First-principles data

Mg<sub>2</sub>Pd<sub>3</sub>Sc (space group P4/mmm, No. 123) / BEEF-vdW / theoretical energy band gap 0.00 eV
As<sub>2</sub>CaPd<sub>2</sub>Y (space group P-3m1, No. 164) / TM / theoretical energy band gap 0.00 eV
C<sub>2</sub>HgN<sub>2</sub> (space group I-42d, No. 122), under +1.5% shear between [110] and [001] / DSH / theoretical energy band gap 8.56 eV
NiPtRh<sub>4</sub> (space group Pm, No. 6) / HSEsol / theoretical energy band gap 0.00 eV
Bi<sub>2</sub>Ca<sub>5</sub>O<sub>2</sub> (space group P4/mmm, No. 123), biaxial ε<sub>∥</sub> = +2.4%, (001) plane / hybrid DFT (HSE06) / theoretical energy band gap 1.59 eV
LaN<sub>4</sub>Na<sub>2</sub>Re (space group I-4, No. 82) / DFT (PBEsol) / theoretical energy band gap 1.84 eV
InIrLi2 (space group I4/mmm) / DFT (PBEsol) / theoretical energy band gap 0.00 eV
OSr (space group P6<sub>3</sub>/mmc, No. 194), biaxial ε<sub>∥</sub> = +1%, (11-20) plane / hybrid DFT (HSE06) / theoretical energy band gap 4.47 eV; vs experiment: unstrained OSr (phase not stated): band gap = 5.7 eV (indirect, approximate)
SrCaV2O7 (space group C2), on the lattice of CaCdV2O7 / r2SCAN+D3(BJ)-ATM / theoretical energy band gap 3.74 eV
C<sub>6</sub>H<sub>8</sub>As<sub>2</sub> (space group P2<sub>1</sub>/c, No. 14) / DFT (LDA) / theoretical energy band gap 1.08 eV
C6H4Br2O2S (space group Pc) / TASK / theoretical energy band gap 3.79 eV
ordered LaNiSn<sub>0.5</sub>Si<sub>0.5</sub>As (space group P4mm, No. 99), biaxial ε<sub>∥</sub> = +0.5%, (001) plane / HISS+SOC / theoretical energy band gap 0.00 eV